First-principles data

SiHCl2(ads) on NiSi(111) (Ni/Si-terminated, precovered with Cp at 1.9 × 10¹⁴ cm⁻²), surface cell area 1.54 nm² by RPBE//rev-vdW-DF2 (remark: the same calculation in rev-vdW-DF2 missed its lab check on clean surfaces) => formation energy (against HCl(g), SiH4(g) and H2(g)) -1.92 eV